Simulation summary

formula, symmetry, functional, elastic Debye temperature θD [K]
Cu1 Rh1 Ti4, Cmmm, DFT (PBEsol), 436.2
Al1 Cu3 In2 O6, C2/m, DFT (PBEsol), 413.8
In1 Mo2 Sn3, Fmm2, DFT (PBEsol), 335.9
Cu2 In1 Pt1, P4/mmm, DFT (PBEsol), 281.9
Ga2 Mg1 Nb1, P4/mmm, SOGGA, 397.5
Ge1 O8 Si1 Ti2, I-4m2, DFT (PBEsol), 694.8
Al2 Ga2 N3 Sb1, C2, DFT (PBEsol), 480.1
Ag2 Cu1 Zn1, P4mm, r2SCAN+rVV10, 255.2
As1 Ga3 P2, Imm2, PET-OMAD-S (machine-learned potential), 365.4
Cl2 F4 Hf1 Rb2, C2/m, DFT (PBEsol), 168.4
NaSr2LiCl6, R3, DFT (PBEsol), 211.4
MgScCo4, F-43m, DFT (PBEsol), 412.1
Ga1 O2 S1 Y1, P4mm, DFT (PBEsol), 455.7
Na1 O1 S1 Y1, R-3m, DFT (PBEsol), 396.4
Br1 Cl1 Fr2 I4 K4, Cm, PET-MAD-S 1.6 (machine-learned potential), 114.6
LaTaN2O, Pmc21, DFT (PBEsol), 463.9